First-principles data

Crystal  Space group  Case  Method  Remark  Result
Cr1 Os1 Ru4 Ti6  Immm  -  r²SCAN  -  N(E) within ~0.4 eV of EF 0.457 states/eV per atom; spin polarization ratio near the Fermi energy -52.10 %; highest spin magnetic moment among all atomic sites 2.122 Bohr magnetons
Hf3 S4 Se4 W1  R3m  -  WC  -  N(E) within ~0.4 eV of EF 0.382 states/eV per atom
Fe5 Ga6 Mn1  Immm  -  PBEsol  not the ground state  N(E) within ~0.4 eV of EF 0.939 states/eV per atom; spin polarization ratio near the Fermi energy -62.60 %; highest spin magnetic moment among all atomic sites 2.454 Bohr magnetons
ZrTi3B2  P1  P1 order with 41% unlike pairs  r²SCAN  -  N(E) within ~0.4 eV of EF 0.724 states/eV per atom; configurational energy (Cm ordering taken as zero) -1.044 meV/atom